Simulation summary

We ran rev-vdW-DF2 on an ordered monolayer of the thiol C11H25NS (R-SH → RS* + ½ H2, R = 11-aminoundecyl) on bare Cu(100) (4.51 molecules per nm², 2 per cell) (remark: this kind of calculation missed its lab check; without the metal adatoms that real thiolates bind) and found that its film thickness from the topmost atom of the uncoated substrate to the topmost atom of the monolayer, ignoring hydrogen is 14.1 Å.